With PBEsol+SOC, we obtain for LaFeSi2(001) surface [Cmcm] (slab thickness = 4.0 Å) a γ_surf of 1.63 J/m².
With DFT (r2SCAN), we obtain for K2Se5(010) surface [C2/m] (slab thickness = 12.4 Å) an ionization energy of 4.59 eV.
With hybrid DFT (HSE06), we obtain for A15 V3Si a N(E) within ~0.4 eV of EF of 0.962 states/eV per atom.
Calculations on Mg2YPt9 [P4/mmm] with DFT-PBEsol yield a N(E) within ~0.4 eV of EF of 0.753 states/eV per atom.
Calculations on Cd2HgS2Te [Imm2] with hybrid DFT (HSE06) yield a lattice constant a of 4.334 Å, a lattice constant b of 12.98 Å, a unit cell dimension c of 6.091 Å, a calculated density of 5.983 g cm⁻³, an average nearest-neighbor distance of 2.599 Å and a shortest interatomic distance of 2.554 Å.
With DFT-PBEsol, we obtain for Au substituting for Pt (next to 2 Co and 10 Pt) in CoPt5 [P-62m] (1 in 30) an energy of substitution of 0.46 eV.
Calculations on Si_As in Tl2CuAsO4 [P21] (1 of 4 replaced) with CAM-B3LYP yield a theoretical maximum gap around the Fermi energy of 5.104 eV, a theoretical energy of the lowest unoccupied state relative to the highest occupied state of 5.104 eV, a total spin moment per cell of 1 μB and a largest atomic spin magnetic moment of 0.494 μB.
Calculations on V_Pt× in WPt4Cu3 [C2/m] (32-atom supercell, elemental reference states) with hybrid DFT (HSE06) (remark: doubtful: it includes the strain energy of another functional's geometry) yield a formation enthalpy of 2.57 eV.
Calculations on BaY2S3 [P-3m1] with optB88-vdW yield a N(E) within ~0.4 eV of EF of 0.398 states/eV per atom.
With DFT (r2SCAN), we obtain for TaSi2C3 [Cm] a N(E) within ~0.4 eV of EF of 0.249 states/eV per atom.
Calculations on V_Co× in InCoTiS3 [P21/m] (periodic cell with 36 atoms) with DFT (r2SCAN) yield a mean radial displacement of the defect's first coordination shell (positive outward) of 0.037 Å and a maximum displacement of a host atom from its unrelaxed position of 0.379 Å.
Calculations on an atomically thin sheet of InGaSe3 [P21/m] (1 layer thick) with GAM yield an electron band mass of 0.23 m0.
Calculations on LaTiGe3 [P63/mmc] with HISS yield a N(E) within ~0.4 eV of EF of 0.214 states/eV per atom.
Calculations on CaCu2Al [R-3m] with PET-OMat-S (machine-learned potential) yield a ΔHf of -0.27 eV per atom.
Calculations on MgScGa(10-10) surface [P-62m] (slab thickness = 18.1 Å) with DFT (r2SCAN) yield an average nearest-neighbor distance of 2.761 Å, a vertical distance between the film's topmost and bottommost nuclei of 16.86 Å and a shortest interatomic distance of 2.656 Å.
Calculations on ordered HMg0.5Hg0.5OF [Pm] with SevenNet-0+D3(BJ) (machine-learned potential) yield a bulk elastic modulus of 78 GPa.
Calculations on Sc3GaAl2N6 [Cm] with DFT (r2SCAN) yield a ΔHf of -1.57 eV per atom.
With rVV10, we obtain for a neutral As vacancy in Sb3AsTe3 [C2/m] (42-atom cell, from the pure elements) a formation enthalpy of 1.55 eV.
With DFT (r2SCAN), we obtain for V_O× (4-fold site) in SrNbO3 [I4/mcm] (40-atom supercell, elemental reference states) a formation enthalpy of 6.42 eV.
With HSEsol, we obtain for AgSbS2(001) surface [P2/c] (slab thickness = 10.8 Å) an ionization energy of 5.94 eV.
With hybrid DFT (HSE06), we obtain for V_Na× in NaAgO [Cmme] (periodic cell with 24 atoms) a theoretical maximum gap around the Fermi energy of 1.987 eV and a theoretical energy of the lowest unoccupied state relative to the highest occupied state of 0.000 eV.
Calculations on Cl_Se (site 2 of 3) in ordered GeS0.25Se0.75 [Pc] (1 of 12 replaced) with DFT (r2SCAN) (remark: doubtful: it includes the strain energy of another functional's geometry) yield an energy of substitution of 0.48 eV.
With PET-OMat-S (machine-learned potential), we obtain for Sr2MgV2O8 [R-3m] (remark: doubtful: the cell and its end members may not have kept one structure) an enthalpy of mixing ΔH_mix from the R-3m end members Sr3V2O8 and Mg3V2O8 of 94.47 meV/atom.
With DFT-PBEsol, we obtain for the (10-10) surface of IrRh2NiAl4 [R-3m] (4.8 Å film) a vacuum work function of 4.74 eV.